Computed values

PBE predicts that Ga3AlAs3Sb(11-20) surface (space group #156) (film thickness 4.1 Å) has an avg. NN distance rNN of 2.462 Å, a slab thickness d between the centres of the outermost atoms of 2.961 Å and a minimum interatomic distance of 2.428 Å.

rev-vdW-DF2 gives a sheet of TaAsCl (space group #160) (layer number N = 1) (remark: doubtful) a work function Φ of 5.07 eV.

r2SCAN+rVV10 predicts that WMoPt2 (space group Pmm2) has an electronic density of states near the Fermi level (within about 0.4 eV) of 0.590 states/eV per atom.

SCAN predicts that BAlNP(11-20) surface (space group #160) (film thickness 9.5 Å) (remark: doubtful: it includes the strain energy of another functional's geometry) has a surface energy per unit area of 1.63 J/m2.

PBEsol predicts that a neutral bismuth monovacancy (site 1 of 2) in lead bismuth titanium oxide (PbBi2TiO6) (space group #146) (30-atom cell, μi = μi(pure element)) has a formation enthalpy of 3.73 eV.

PBEsol predicts that a sheet of In3Sb3Se4S2Te3 has a formation energy of -0.32 eV atom⁻¹.

HSE06@PBE predicts that the (110) surface of rock-salt MgS (space group Fm-3m) (20.1 Å film) has an ionisation energy of 5.75 eV.

PBEsol predicts that the (100) surface of InSb (space group Imm2) (16.8 Å film) has an avg. NN distance rNN of 3.034 Å, a slab thickness d between the centres of the outermost atoms of 14.11 Å and a minimum interatomic distance of 3.020 Å.

LDA predicts that MoPI (space group #186) has a bulk modulus K of 74 GPa.

MACE-MPA-0+D3(BJ) (machine-learned potential) gives a sheet of 1T-HfSe2 (space group P-3m1) (1 layer) a cleavage energy Ecl of 0.44 J/m2.

PBE+D3(BJ) gives a neutral oxygen monovacancy (site 5 of 5) in In2GeSiO7 (space group #8) (33-atom cell, μi = μi(pure element)) (remark: doubtful: it includes the strain energy of another functional's geometry) a formation enthalpy of 5.03 eV.

LDA gives the (11-20) surface of hcp Re (space group P63/mmc) (9.7 Å film) an electronic density of states near the Fermi level (within about 0.2 eV) of 0.716 states/eV per atom.

MACE-MPA-0 (machine-learned potential) gives the (1 0 0) face of platinum palladium silicide (PtPdSi2) (space group #31) (film thickness 3.6 Å) a surface energy per unit area of 1.11 J/m2.

LDA gives the (0 0 1) face of sodium zinc cadmium sulfide (Na4ZnCdS4) (space group #23) (film thickness 5.4 Å) an ionisation energy of 4.90 eV.

PBEsol gives a neutral silicon monovacancy (next to 1 Ge and 3 Si) in ordered Ge0.25Si0.75 (space group #38) (32-atom supercell at +0.75% (11-20) epitaxial strain) an average outward relaxation of the first-neighbor shell around the defect of 0.393 Å and a largest displacement magnitude among host-lattice atoms of 0.707 Å.

PBEsol gives ordered InP0.5Sb0.5(11-20) surface (space group #166) (film thickness 5.9 Å) an avg. NN distance rNN of 2.713 Å, a slab thickness d between the centres of the outermost atoms of 4.114 Å and a minimum interatomic distance of 2.599 Å.